formula  symmetry  system  functional  calculated smallest direct gap [eV]
trigonal SrCaNI  P-3m1  -1.5% biaxial strain in the (0001) plane, other dimensions held  vdW-DF-cx  2.000